At the a calculation of effective masses (r2SCAN on HSE06's structure, without spin-orbit coupling) level, MgGaGeN3 (P21) shows an average effective mass of holes with the r²SCAN functional of 0.93 mₑ, an electron effective mass for density of states calculations of 0.24 mₑ, an electron effective mass in the lightest direction of 0.23 mₑ, an electron effective mass in the heaviest direction of 0.26 mₑ, an energy separation to the next conduction band at the CBM of 2.38 eV and a density of states effective mass of holes m_dh of 1.42 mₑ.
At the a calculation of effective masses (r2SCAN on HSE06's structure, without spin-orbit coupling) level, RbKPb2O3 (R32) shows an average effective mass of holes with the r²SCAN functional of 0.50 mₑ, an electron effective mass for density of states calculations of 0.79 mₑ, an electron effective mass in the lightest direction of 0.49 mₑ, an electron effective mass in the heaviest direction of 0.75 mₑ, an energy separation to the next conduction band at the CBM of 0.35 eV and a density of states effective mass of holes m_dh of 0.50 mₑ.
At the a calculation of effective masses (r2SCAN on HSE06's structure, without spin-orbit coupling) level, TlLaO₂ (R3̄m) shows an average effective mass of holes with the r²SCAN functional of 0.77 mₑ, an electron effective mass for density of states calculations of 2.12 mₑ, an electron effective mass in the lightest direction of 0.48 mₑ, an electron effective mass in the heaviest direction of 3.15 mₑ, an energy separation to the next conduction band at the CBM of 2.55 eV and a density of states effective mass of holes m_dh of 1.76 mₑ.
At the a calculation of effective masses (r2SCAN on HSE06's structure, without spin-orbit coupling) level, MgGa₄N₄ (R3m) shows an average effective mass of holes with the r²SCAN functional of 3.13 mₑ, an electron effective mass for density of states calculations of 0.18 mₑ, an electron effective mass in the lightest direction of 0.15 mₑ, an electron effective mass in the heaviest direction of 0.21 mₑ, an energy separation to the next conduction band at the CBM of 1.59 eV and a density of states effective mass of holes m_dh of 6.47 mₑ.
According to a calculation of effective masses (r2SCAN on HSE06's structure, without spin-orbit coupling), PWO (PbWO₄) (Cc) has an average effective mass of holes with the r²SCAN functional of 0.94 mₑ, an electron effective mass for density of states calculations of 5.28 mₑ, an electron effective mass in the lightest direction of 0.90 mₑ, an energy separation to the next conduction band at the CBM of 0.76 eV, a density of states effective mass of holes m_dh of 1.22 mₑ and an effective hole mass m_h* along the direction of smallest mass of 0.43 mₑ.
At the a calculation of effective masses (r2SCAN on HSE06's structure, without spin-orbit coupling) level, Ga3AlN4 (Pmm2) shows an average effective mass of holes with the r²SCAN functional of 0.91 mₑ, an electron effective mass for density of states calculations of 0.22 mₑ, an electron effective mass in the lightest direction of 0.22 mₑ, an electron effective mass in the heaviest direction of 0.24 mₑ, an energy separation to the next conduction band at the CBM of 1.11 eV and a density of states effective mass of holes m_dh of 2.28 mₑ.
At the a calculation of effective masses (r2SCAN on HSE06's structure, without spin-orbit coupling) level, Ba₃In₂WO₉ (P3̄m1) shows an average effective mass of holes with the r²SCAN functional of 2.96 mₑ, an electron effective mass for density of states calculations of 9.36 mₑ, an electron effective mass in the lightest direction of 1.55 mₑ, an energy separation to the next conduction band at the CBM of 0.45 eV, a density of states effective mass of holes m_dh of 6.70 mₑ and an effective hole mass m_h* along the direction of smallest mass of 2.00 mₑ.
At the a calculation of effective masses (r2SCAN on HSE06's structure, without spin-orbit coupling) level, KSbO₂ (C2/c) shows an average effective mass of holes with the r²SCAN functional of 2.43 mₑ, an electron effective mass for density of states calculations of 0.76 mₑ, an electron effective mass in the lightest direction of 0.59 mₑ, an electron effective mass in the heaviest direction of 1.14 mₑ, an energy separation to the next conduction band at the CBM of 1.68 eV and a density of states effective mass of holes m_dh of 5.31 mₑ.
At the a calculation of effective masses (r2SCAN on HSE06's structure, without spin-orbit coupling) level, Li₃AuSe₂ (Ibam) shows an average effective mass of holes with the r²SCAN functional of 0.78 mₑ, an electron effective mass for density of states calculations of 0.62 mₑ, an electron effective mass in the lightest direction of 0.39 mₑ, an electron effective mass in the heaviest direction of 0.54 mₑ, an energy separation to the next conduction band at the CBM of 0.50 eV and a density of states effective mass of holes m_dh of 1.21 mₑ.
According to a calculation of effective masses (r2SCAN on HSE06's structure, without spin-orbit coupling), lead(II) oxide (PbO) (P4/nmm) has an average effective mass of holes with the r²SCAN functional of 1.44 mₑ, an electron effective mass for density of states calculations of 0.82 mₑ, an electron effective mass in the lightest direction of 0.49 mₑ, an electron effective mass in the heaviest direction of 0.53 mₑ, an energy separation to the next conduction band at the CBM of 0.00 eV and a density of states effective mass of holes m_dh of 2.92 mₑ.
At the a calculation of effective masses (r2SCAN on HSE06's structure, without spin-orbit coupling) level, rock-salt CdS (Fm-3m) shows an average effective mass of holes with the r²SCAN functional of 0.52 mₑ, an electron effective mass for density of states calculations of 0.51 mₑ, an electron effective mass in the lightest direction of 0.24 mₑ, an electron effective mass in the heaviest direction of 0.24 mₑ, an energy separation to the next conduction band at the CBM of 5.00 eV and a density of states effective mass of holes m_dh of 10.35 mₑ. Experiment gives CdS (phase not stated) a hole mass of 0.81 m_e (1.7 K, cyclotron resonance) and an electron mass of 0.2 m_e (isotropic).
According to a calculation of effective masses (r2SCAN on HSE06's structure, without spin-orbit coupling), RbCuO (Pnma) has an average effective mass of holes with the r²SCAN functional of 1.00 mₑ, an electron effective mass for density of states calculations of 2.50 mₑ, an electron effective mass in the lightest direction of 0.65 mₑ, an electron effective mass in the heaviest direction of 2.83 mₑ, an energy separation to the next conduction band at the CBM of 0.42 eV and a density of states effective mass of holes m_dh of 4.40 mₑ.